- monoclinic RuPSe (P2_1/c, No. 14), 300 K: r²SCAN median mean free path Λ of thermal energy carriers 100 nm, median group velocity of heat-carrying phonons 3.6 km s⁻¹, median relaxation time τ of the heat carriers 26 ps
- Na2SrMgBi2 (Pmc21), at 300 K: r2SCAN+rVV10 median mean free path Λ of thermal energy carriers 17 nm, median group velocity of heat-carrying phonons 1.6 km s⁻¹, median relaxation time τ of the heat carriers 10 ps
- KLiMn2Si4O12 (C2/m), at 600 K: r2SCAN+U median mean free path Λ of thermal energy carriers 2.7 nm, median group velocity of heat-carrying phonons 4.0 km s⁻¹, median relaxation time τ of the heat carriers 0.58 ps
- 2H-MoSe2, 600 K: r2SCAN+rVV10 median mean free path Λ of thermal energy carriers 57 nm, median group velocity of heat-carrying phonons 2.9 km s⁻¹, median relaxation time τ of the heat carriers 14 ps
- rhombohedral Ba2La2ZnW2O12 (R-3, No. 148), 300 K: r²SCAN median mean free path Λ of thermal energy carriers 25 nm, median group velocity of heat-carrying phonons 2.5 km s⁻¹, median relaxation time τ of the heat carriers 8.7 ps
- trigonal ZnS (P3m1, No. 156), 300 K: r²SCAN median mean free path Λ of thermal energy carriers 300 nm, median group velocity of heat-carrying phonons 2.5 km s⁻¹, median relaxation time τ of the heat carriers 98 ps
- CaGeO3 (C2/c), at 600 K: r²SCAN median mean free path Λ of thermal energy carriers 7.7 nm, median group velocity of heat-carrying phonons 3.0 km s⁻¹, median relaxation time τ of the heat carriers 2.4 ps
- MnAl2Te4 (I-4), at 600 K: r2SCAN+rVV10 median mean free path Λ of thermal energy carriers 39 nm, median group velocity of heat-carrying phonons 1.8 km s⁻¹, median relaxation time τ of the heat carriers 18 ps